Computed values

Compound, Case, Theory, Remark, ΔE vs. 0.75 BaTiO₃ (perovskite) + 0.25 KTaO₃ (perovskite) [meV per formula unit]
K/Ta co-doped perovskite BaTiO₃ (2 K_Ba + 2 Ta_Ti per 8 f.u.), "one SQS supercell, lattice and ions fully relaxed", HSE06 on r²SCAN+rVV10 geometries, not checked against measurements, 36.1